Simulation summary

- otherwise hydrogen-saturated 2×1 silicon (001) surface, band of the scissor of SiH2 bonded to two Si (one mode per cell) at the reacting site before the step Cl* + H* → HCl(g) (with one atom from each of two neighbouring top atoms that aren't dimerised (SiH-Cl and SiH-H); each site atom also has an outer H), cell covering 2.4 square nanometres: rev-vdW-DF2 harmonic wavenumber 874 cm-1
- Q³ α-cristobalite SiO2(101) surface (4.9 SiOH nm⁻²), band of the skeletal bend at C bonded to three C and N (mixed with the skeletal bend at Mo bonded to three N and O; rock of CH3 bonded to C; the 3rd highest in wavenumber of 3 such; 4 modes per cell) at the reacting site after the step O-H* + Mo(NtBu)2(NMe2)2 → O-Mo(NtBu)2(NMe2)* + HNMe2, cell covering 1.6 square nanometres: r2SCAN+rVV10 (remark: such values missed their lab check in r2SCAN+rVV10; the product may have lower forms; less sure, as it couples to atoms that were held) harmonic wavenumber (intensity-weighted mean) 374 cm-1, harmonic wavenumber with D in place of H 324 cm-1